r²SCAN predicts that Ti₄GeN₂ in #63 has a clean-limit coherence length (r2SCAN) of 3063 nm, a London magnetic penetration depth of the defect-free crystal from r2SCAN of 78 nm, a λ_ep⟨(ħω)²⟩ with the r²SCAN functional of 496 meV², a r2SCAN logarithmically averaged phonon energy ħω_log of 30.8 meV and a depairing current density J_d of the defect-free crystal of 0.55 MA/cm².